Calculated properties

## InGaZnO₄ (amorphous), O atom (of a hydroxyl; neighbours In at 2.14 Å (which has 6 O), Zn at 2.21 Å (6 O); H at 0.981 Å; 0.98 Å from the defect) at interstitial H (charge +1; as a hydroxyl; nearest metals Zn at 2.5 Å, Zn at 2.5 Å, In at 2.6 Å, In at 2.8 Å and In at 3.1 Å), 1 eV broadening, energy scale calibrated to ZnO's measured peak
LAK with a full core hole on r2SCAN geometries results
remark: not checked against measurements; a learned potential made the glass; includes a lasting rearrangement of the glass
peak cross-section of the O K-edge absorption (1st of 2 peaks): 0.91 Mb
peak cross-section of the O K-edge absorption (2nd of 2 peaks): 1.26 Mb